First-principles data

HCl on an a-HfO₂ slab with a surface density of 6.7 F per nm² (molecular adsorbate, areal density 0.84 nm⁻²) was studied in r²SCAN+rVV10 (remark: one small patch, and a learned potential made the glass; the surface is metastable, as it has a lower form; at best metastable, as a reacted form is lower in r2SCAN+rVV10), where its E_def,surf equals 0.20 eV, its adsorbate distortion energy equals 0.01 eV, its interaction term of the adsorption energy, with adsorbate and surface in their deformed geometries equals -0.85 eV, its nonlocal correlation contribution to the adsorption energy (dispersion) equals -0.15 eV, its adsorption-induced change in zero-point energy equals 0.07 eV and its maximum harmonic frequency of the adsorbate equals 2660 cm⁻¹.